Computed values

orthorhombic TiTaNbMo6 (space group Fmm2), (110) facet, film thickness 8.6 Å
functional: HSE06
remark: doubtful: it includes the strain energy of another functional's geometry
γ_surf: 3.1 J/m²